Q: What does harmonic transition-state theory on RPBE//rev-vdW-DF2 give for the reaction SiH2I2* → SiH2I* + I* on Si-terminated CoSi2(111) precovered with 4.0 (Cp) per nm² (1.49 nm² cell) (remark: the layer has a lower arrangement that the search missed; a lower path may have been missed; no saddle, and the path may rise further; the reactant is unbound in this method, so this means little)?
A: The log10 of the forward rate constant in s⁻¹ (200 °C) is -8.5, the log10 of the forward rate constant in s⁻¹ (300 °C) is -4.8 and the log10 of the forward rate constant in s⁻¹ (400 °C) is -2.1.

Q: What does harmonic transition-state theory on RPBE//rev-vdW-DF2 give for the reaction CoH(PF3)4* → CoH(PF3)3* + PF3* on Co/Si-terminated CoSi(100) precovered with 15.4 Si per nm² (1.56 nm² cell) (remark: the layer is metastable; a lower path, on which other bonds change too, may exist; the reactant is unbound in this method, so this means little)?
A: The log10 of the forward rate constant in s⁻¹ (200 °C) is -3.4, the log10 of the forward rate constant in s⁻¹ (300 °C) is -0.4 and the log10 of the forward rate constant in s⁻¹ (400 °C) is 1.7.